Simulation summary

| Crystal | Symmetry | Case | Method | Strain normal to the (0001) plane [%] |
|---|---|---|---|---|
| KCrS2 | R-3m | -3.6% biaxial strain in the (0001) plane | r²SCAN | 2.256 |